We ran HSE06 on r2SCAN+rVV10 geometries on monolayer GaSe-type AlSe on a polar monolayer of α-In2Se3-type Ga2Se3 (1×1 on 1×1 cells, the polar layer strained to fit, the polar layer's dipole towards GaSe-type AlSe, which lies on its fourfold side) (remark: not checked against measurements) and found that its conduction band offset (GaSe-type AlSe's edge minus the polar layer's) is -0.455 eV and its conduction band edge of GaSe-type AlSe relative to the vacuum below the polar layer is -5.098 eV.